Simulation summary

Within PBEsol on HSE06 geometries, antisite B on the N sublattice (B_{N}) in BN (space group F4̄3m, No. 216) (charge +1, spin 1/2, about Cs symmetry, nucleus: B with 3 N at 1.52 to 1.54 Å and 1 B at 1.73 Å, 1.73 Å from the atom with the most spin) (remark: the ground state is unsure) is found to have an isotropic ¹¹B hyperfine coupling a of 45.9 MHz, an axial ¹¹B hyperfine coupling b (A∥ = a + 2b) of 19.7 MHz, a quadrupole coupling eQVzz/h of ¹¹B of 0.54 MHz and a net spin on the atom (in its Voronoi cell) of 0.193 electrons.